ZrAl2CaO6 [R32, #155] was studied in DFT-HSE06, where its density equals 4.773 g/cm³, its mean distance to the nearest neighbour equals 1.930 Å, its lattice constant a equals 5.199 Å, its lattice constant c equals 12.54 Å and its mean distance from the Ca site to its 12 nearest neighbours equals 2.616 Å.